{"compound": "amorphous InGaZnO4", "system": "O atom (bonded to 2 Ga and 2 Zn; to 1 Ga and 2 Zn without the defect; 2.61 Å from the defect) at an O vacancy holding one H (charge +1; as H on metal; the missing O was bonded to 2 Ga and 2 Zn; nearest metals Zn at 1.7 Å, Ga at 1.7 Å, Ga at 2.3 Å, Zn at 2.6 Å and Zn at 3.6 Å)", "method": "LAK on r²SCAN geometries", "remark": "such values missed their lab check; a learned potential made the glass", "¹⁷O quadrupole coupling constant (C_Q) [MHz]": 3.52}
{"compound": "amorphous phase of In-Ga-Zn-O with 3:1:2 cation stoichiometry", "system": "O atom (bonded to 2 In and 2 Zn; 3.76 Å from the defect) at interstitial H (charge +1; as a hydroxyl; nearest metals In at 2.6 Å, In at 2.7 Å, Ga at 2.9 Å, In at 3.0 Å and Ga at 3.1 Å)", "method": "HSE06 on r²SCAN geometries", "remark": "such values missed their lab check; a learned potential made the glass", "¹⁷O quadrupole coupling constant (C_Q) [MHz]": -1.34}
{"compound": "amorphous In-Ga-O with In:Ga = 3:1", "system": "O atom (bonded to 3 In and 1 Ga at 1.92 to 2.39 Å), defect-free, quenched sample 1", "method": "r²SCAN with semicore states", "remark": "such values missed their lab check; a learned potential made the glass", "¹⁷O quadrupole coupling constant (C_Q) [MHz]": 4.28}
{"compound": "amorphous phase of In-Ga-Zn-O with 1:3:6 cation stoichiometry", "system": "O atom (bonded to 1 Ga and 2 Zn; to 1 Ga and 3 Zn without the defect; 2.89 Å from the defect) at interstitial H (charge -1; as a hydroxyl; nearest metals Zn at 2.3 Å, Zn at 2.4 Å, Ga at 2.4 Å, Zn at 2.7 Å and Zn at 2.9 Å)", "method": "r2SCAN", "remark": "such values missed their lab check; a learned potential made the glass; metals trap two of the electrons, and in HSE06 such forms are almost never as stable as charge +1; the sign means little, as η is near 1", "¹⁷O quadrupole coupling constant (C_Q) [MHz]": -3.25, "asymmetry parameter η of the electric field gradient tensor": 0.98}
{"compound": "amorphous In-Zn-O with In:Zn = 2:1", "system": "O atom (bonded to 4 In; 2.82 Å from the defect) at interstitial H (charge +1; as a hydroxyl; nearest metals Zn at 2.4 Å, In at 2.7 Å, In at 2.7 Å, Zn at 2.8 Å and In at 2.9 Å)", "method": "HSE06 on r²SCAN geometries", "remark": "such values missed their lab check; a learned potential made the glass; includes a lasting rearrangement of the glass", "¹⁷O quadrupole coupling constant (C_Q) [MHz]": 2.24}
{"compound": "amorphous In-Zn oxide (In:Zn = 1:3)", "system": "O atom (bonded to 1 In and 3 Zn; 3.46 Å from the defect) at interstitial H (charge -1; as a hydroxyl; nearest metals Zn at 2.0 Å, Zn at 2.2 Å, Zn at 2.6 Å, In at 2.6 Å and Zn at 2.7 Å)", "method": "HSE06 on r²SCAN geometries", "remark": "such values missed their lab check; a learned potential made the glass; it may ionize in a larger cell; metals trap two of the electrons, and in HSE06 such forms are almost never as stable as charge +1", "¹⁷O quadrupole coupling constant (C_Q) [MHz]": 2.45}
{"compound": "amorphous phase of In-Ga-Zn-O with 4:2:3 cation stoichiometry", "system": "O atom (bonded to 1 In, 1 Ga and 1 Zn; 3.67 Å from the defect) at interstitial H (charge -1; as H on metal; nearest metals In at 1.8 Å, Zn at 1.8 Å, Ga at 2.8 Å, In at 2.9 Å and Zn at 3.0 Å)", "method": "HSE06 on r²SCAN geometries", "remark": "such values missed their lab check; a learned potential made the glass; usually not the lowest form at this charge", "¹⁷O quadrupole coupling constant (C_Q) [MHz]": 4.40}
{"compound": "amorphous phase of In-Ga-Zn-O with 2:2:1 cation stoichiometry", "system": "O atom (bonded to 2 In and 1 Ga; 2.64 Å from the defect) at interstitial H (charge +1; as a hydroxyl; nearest metals Ga at 2.3 Å, Zn at 2.6 Å, Ga at 2.9 Å, In at 3.1 Å and Ga at 3.2 Å)", "method": "HSE06 on r²SCAN geometries", "remark": "such values missed their lab check; a learned potential made the glass; includes a lasting rearrangement of the glass", "¹⁷O quadrupole coupling constant (C_Q) [MHz]": 4.01}